DFT results

crystal & case & theory & remark & result \\
\hline
amorphous Al2O3 with 7.2 OH per nm² & reaction O-H* + GaCl3 → O-GaCl2* + HCl, 1.11 nm² cell, gas at 10 Pa & transition-state theory on HSE06-D3(BJ)//r2SCAN+rVV10 & r2SCAN+rVV10 missed its lab check on sticking probabilities; includes a surface proton's move; one patch of a glass that a learned potential made; other bonds change too; the saddle covers only part of the step; the slab has a lower form & log10 of the site-normalized net reaction rate in s⁻¹ at 150 °C, with competing channels neglected -3.1; log10 of the site-normalized net reaction rate in s⁻¹ at 250 °C, with competing channels neglected -0.2; log10 of the site-normalized net reaction rate in s⁻¹ at 350 °C, with competing channels neglected 1.8; log10 of the site-normalized net reaction rate in s⁻¹ at 450 °C, with competing channels neglected 3.2 \\
W(110), with half a layer of O in threefold hollows (2×1) & reaction Ru(tmm)(CO)3 → Ru(tmm)(CO)2* + CO* (Ru(tmm)(CO)3 = tricarbonyl(trimethylenemethane)ruthenium) at a full inhibitor layer of (dimethylamino)trimethylsilane (bound by SiMe3(NMe2) → SiC3H9* + C2H6N*; 1.2 per nm²), less one molecule per cell,, 1.70 nm² cell, gas at 10 Pa & transition-state theory on r2SCAN+rVV10 & not checked against measurements; from a constrained structure, not a true saddle; other bonds change too; the product can fall back, so it assumes a further step that takes 1 s; the top may be a constrained point on the way into the layer; with estimated vibrations & log10 of the site-normalized net reaction rate in s⁻¹ at 150 °C, with competing channels neglected -6.2; log10 of the site-normalized net reaction rate in s⁻¹ at 250 °C, with competing channels neglected -8.0; log10 of the site-normalized net reaction rate in s⁻¹ at 350 °C, with competing channels neglected -9.1 \\
bare Cu(111) surface & reaction SiH2(NEt2)2 → C8H21N2Si* + H* (by C-H scission; SiH2(NEt2)2 = bis(diethylamino)silane) at a full inhibitor layer of aniline (bound by aniline → C6H6N* + ½ H2; 5.4 per nm²), less one molecule per cell,, 1.48 nm² slab cell, gas phase at 10 Pa & transition-state theory on rev-vdW-DF2//r2SCAN+rVV10 & not checked against measurements; assumes that the H is carried off; with estimated vibrations & log10 of the site-normalized net reaction rate in s⁻¹ at 150 °C, with competing channels neglected -23.6; log10 of the site-normalized net reaction rate in s⁻¹ at 250 °C, with competing channels neglected -19.6; log10 of the site-normalized net reaction rate in s⁻¹ at 350 °C, with competing channels neglected -16.9 \\
bare C54-TiSi2(001) & reaction C2H5O* → C2H4O + H* at a full inhibitor layer of ethanol (bound by EtOH → C2H5O* + H*; 5.1 per nm²), 1.57 nm² cell & transition-state theory on rev-vdW-DF2//r2SCAN+rVV10 & r2SCAN+rVV10 missed its lab check on layers' densities and losses; a lower path may exist; the loss may only thin the layer; the slab has a lower form; with estimated vibrations & log10 of the site-normalized net reaction rate in s⁻¹ at 150 °C, with competing channels neglected -6.7; log10 of the site-normalized net reaction rate in s⁻¹ at 250 °C, with competing channels neglected -2.5; log10 of the site-normalized net reaction rate in s⁻¹ at 350 °C, with competing channels neglected 0.0; log10 of the site-normalized net reaction rate in s⁻¹ at 450 °C, with competing channels neglected 1.7 \\
Si(100)-(2×1), with one H on each dimer atom, carrying the product of Si-H* + Ru(cymene)(chd) → Si-Ru(cymene)(chd·H)* & reaction Ru(cymene)(chd·H)* + H2 → Ru(chd·H)(H2)* + cymene (with further changes of bonds), 1.18 nm² slab cell, gas phase at 10 Pa & transition-state theory on HSE06-D3(BJ)//r2SCAN+rVV10 & not checked against measurements; a lower path may exist; other bonds change too; the precursor's own reaction is doubtful; with estimated vibrations & log10 of the site-normalized net reaction rate in s⁻¹ at 150 °C, with competing channels neglected -10.1; log10 of the site-normalized net reaction rate in s⁻¹ at 250 °C, with competing channels neglected -7.4; log10 of the site-normalized net reaction rate in s⁻¹ at 350 °C, with competing channels neglected -5.5; log10 of the site-normalized net reaction rate in s⁻¹ at 450 °C, with competing channels neglected -4.2 \\
clean (100) surface of TiN & reaction [C4H7O2]* + Ru(EtCp)2 → EtCp* + [C4H7O2]Ru(EtCp)* (Ru(EtCp)2 = bis(ethylcyclopentadienyl)ruthenium) at a full inhibitor layer of butanoic acid (bound by nPrCOOH → C4H7O2* + ½ H2; 5.6 per nm²), less one molecule per cell,, 1.78 nm² slab cell, gas phase at 10 Pa & transition-state theory on optB88-vdW//r2SCAN+rVV10 & not checked against measurements; a lower path may exist; from a constrained structure, not a true saddle; the final products' energy is unknown; with estimated vibrations & log10 of the site-normalized net reaction rate in s⁻¹ at 150 °C, with competing channels neglected -58.1; log10 of the site-normalized net reaction rate in s⁻¹ at 250 °C, with competing channels neglected -47.2; log10 of the site-normalized net reaction rate in s⁻¹ at 350 °C, with competing channels neglected -39.7 \\
hydroxylated m-HfO2(-111) (2.3 terminal OH/nm², 2.3 bridging OH/nm²) & reaction Hf(NEtMe)4 → Hf(NEtMe)3* + NEtMe* (with further changes of bonds; Hf(NEtMe)4 = tetrakis(ethylmethylamido)hafnium), 1.31 nm² slab cell, gas phase at 10 Pa & transition-state theory on HSE06-D3(BJ)//r2SCAN+rVV10 & r2SCAN+rVV10 missed its lab check on sticking probabilities; crowded by its periodic images; other bonds change too; the product can fall back, so it assumes a further step that takes 1 s; with estimated vibrations & log10 of the site-normalized net reaction rate in s⁻¹ at 150 °C, with competing channels neglected 3.6; log10 of the site-normalized net reaction rate in s⁻¹ at 250 °C, with competing channels neglected 4.0; log10 of the site-normalized net reaction rate in s⁻¹ at 350 °C, with competing channels neglected 4.0; log10 of the site-normalized net reaction rate in s⁻¹ at 450 °C, with competing channels neglected 1.7 \\
bare Mo(110) surface & reaction MoCl5 → MoCl4* + Cl* at a full inhibitor layer of butyltrihydroxysilane (bound by Si(nBu)(OH)3 → SiC4H11O3* + ½ H2; 5.2 per nm²), less one molecule per cell,, 1.54 nm² slab cell, gas phase at 10 Pa & transition-state theory on r2SCAN+rVV10 & not checked against measurements; each molecule is taken to wait as the bound ion; from a constrained structure, not a true saddle; the adsorbed precursor is ionized, so this holds only at about one per cell; the product can fall back, so it assumes a further step that takes 1 s; the reference layer relaxed to a lower form; the top is only an upper limit; the top may be a constrained point on the way into the layer; with estimated vibrations & log10 of the site-normalized net reaction rate in s⁻¹ at 250 °C, with competing channels neglected -1.2; log10 of the site-normalized net reaction rate in s⁻¹ at 400 °C, with competing channels neglected -1.2; log10 of the site-normalized net reaction rate in s⁻¹ at 550 °C, with competing channels neglected -2.4 \\
bare cubic TaN(100), distorted & reaction [C4H9O3P]H* + HfCl4 → [C4H9O3P]HfCl3* + HCl at a full inhibitor layer of butylphosphonic acid (bound by BuPO3H2 → PC4H10O3* + ½ H2; 5.2 per nm²), less one molecule per cell,, 1.54 nm² slab cell, gas phase at 10 Pa & transition-state theory on r2SCAN+rVV10 & not checked against measurements; from a constrained structure, not a true saddle; its electronic state is in doubt; the ideal slab's distortion is peculiar to this cell; the reference layer relaxed to a lower form; with estimated vibrations & log10 of the site-normalized net reaction rate in s⁻¹ at 150 °C, with competing channels neglected -18.4; log10 of the site-normalized net reaction rate in s⁻¹ at 250 °C, with competing channels neglected -15.1; log10 of the site-normalized net reaction rate in s⁻¹ at 350 °C, with competing channels neglected -12.8 \\
SiO2(101) in the α-cristobalite phase functionalized with Si-H groups at 4.9 nm⁻² & reaction HfCp(NMe2)3 → Hf(C5H5)(NMe2)2* + NMe2* (opening one of the surface's Si-O bonds; HfCp(NMe2)3 = (cyclopentadienyl)tris(dimethylamido)hafnium), 1.63 nm² slab cell, gas phase at 10 Pa & transition-state theory on optB88-vdW//r2SCAN+rVV10 & r2SCAN+rVV10 missed its lab check on sticking probabilities; a lower path may exist; with estimated vibrations & log10 of the site-normalized net reaction rate in s⁻¹ at 150 °C, with competing channels neglected -29.1; log10 of the site-normalized net reaction rate in s⁻¹ at 250 °C, with competing channels neglected -24.4; log10 of the site-normalized net reaction rate in s⁻¹ at 350 °C, with competing channels neglected -21.2; log10 of the site-normalized net reaction rate in s⁻¹ at 450 °C, with competing channels neglected -18.8 \\
hydroxylated hexagonal La2O3(0001) (10.0 OH/nm²) & reaction [C6H5N]H* + Hf(NMe2)4 → [C6H5N]Hf(NMe2)3* + HNMe2 (Hf(NMe2)4 = tetrakis(dimethylamido)hafnium) at a full inhibitor layer of aniline (bound by aniline + OH* → C6H6N* + H2O; 3.3 per nm²), less one molecule per cell,, 1.20 nm² slab cell, gas phase at 10 Pa & transition-state theory on ωB97M-V//r2SCAN+rVV10 & not checked against measurements; the slab has a lower form; the surface has many forms, and lower ones may exist; with estimated vibrations & log10 of the site-normalized net reaction rate in s⁻¹ at 150 °C, with competing channels neglected -8.3; log10 of the site-normalized net reaction rate in s⁻¹ at 250 °C, with competing channels neglected -7.6; log10 of the site-normalized net reaction rate in s⁻¹ at 350 °C, with competing channels neglected -7.1 \\
bare Rh(111) surface & reaction Ru(EtCp)2 → Ru(EtCp)* + EtCp* (Ru(EtCp)2 = bis(ethylcyclopentadienyl)ruthenium), 0.99 nm² slab cell, gas phase at 10 Pa & transition-state theory on optB88-vdW//r2SCAN+rVV10 & r2SCAN+rVV10 missed its lab check on sticking probabilities; a higher saddle may lie on the way; crowded by its periodic images; its electronic state is in doubt; r2SCAN+rVV10's magnetism here may be an artefact; the adsorbed molecule has a nearly broken bond & log10 of the site-normalized net reaction rate in s⁻¹ at 150 °C, with competing channels neglected 4.2; log10 of the site-normalized net reaction rate in s⁻¹ at 250 °C, with competing channels neglected 4.1; log10 of the site-normalized net reaction rate in s⁻¹ at 350 °C, with competing channels neglected 4.1; log10 of the site-normalized net reaction rate in s⁻¹ at 450 °C, with competing channels neglected 4.0 \\